DFT results

Q: What does HSE06 with spin-orbit coupling where it matters, averaged at 300 K, over all directions give for Ag2MgSiSe4 (space group I-42m)?
A: The HSE06 mean hole effective mass m_h* is 1.03 mₑ.

Task: estimate the HSE06 with spin-orbit coupling where it matters, averaged at 300 K, over all directions result for CuCdAlS3 (space group Cm).
Answer: HSE06 mean hole effective mass m_h* 0.85 mₑ

Q: What does HSE06 with spin-orbit coupling where it matters, averaged at 300 K, over all directions give for HgCd2S3 (space group Cc)?
A: The HSE06 mean hole effective mass m_h* is 0.82 mₑ.

Task: estimate the HSE06 with spin-orbit coupling where it matters, averaged at 300 K, over all directions result for BaLaCuSe3 (space group Pnma).
Answer: HSE06 mean hole effective mass m_h* 1.08 mₑ

Q: What does HSE06 with spin-orbit coupling where it matters, averaged at 300 K, over all directions give for Zn2SnGeAs4 (space group I-4)?
A: The HSE06 mean hole effective mass m_h* is 0.38 mₑ.

Task: estimate the HSE06 with spin-orbit coupling where it matters, averaged at 300 K, over all directions result for ZrCuSiAs-type LaMnAsO (carriers: holes) (remark: without spin-orbit coupling).
Answer: HSE06 mean hole effective mass m_h* 0.65 mₑ

Task: estimate the HSE06 with spin-orbit coupling where it matters, averaged at 300 K, over all directions result for BaCu2Se2 (space group Pnma).
Answer: HSE06 mean hole effective mass m_h* 0.56 mₑ

Q: What does HSE06 with spin-orbit coupling where it matters, averaged at 300 K, over all directions give for Cu2BeGeTe4 (space group I-4)?
A: The HSE06 mean hole effective mass m_h* is 0.37 mₑ.

Task: estimate the HSE06 with spin-orbit coupling where it matters, averaged at 300 K, over all directions result for InGa7Sb8 (space group F-43m).
Answer: HSE06 mean hole effective mass m_h* 0.30 mₑ

Q: What does HSE06 with spin-orbit coupling where it matters, averaged at 300 K, over all directions give for BaCu2SnSe4 (space group Ama2)?
A: The HSE06 mean hole effective mass m_h* is 1.10 mₑ.

Q: What does HSE06 with spin-orbit coupling where it matters, averaged at 300 K, over all directions give for Ca2PI (space group R-3m)?
A: The HSE06 mean hole effective mass m_h* is 1.77 mₑ.

Q: What does HSE06 with spin-orbit coupling where it matters, averaged at 300 K, over all directions give for chalcopyrite ZnSiAs2 (space group I-42d)?
A: The HSE06 mean hole effective mass m_h* is 0.37 mₑ.

Task: estimate the HSE06 with spin-orbit coupling where it matters, averaged at 300 K, over all directions result for ZnAs2 (space group P21/c).
Answer: HSE06 mean hole effective mass m_h* 0.34 mₑ
As measured, it has a hole mass of 2.45 m_e (monoclinic).

Q: What does HSE06 with spin-orbit coupling where it matters, averaged at 300 K, over all directions give for In2GeSe4 (space group C2/m)?
A: The HSE06 mean hole effective mass m_h* is 0.32 mₑ.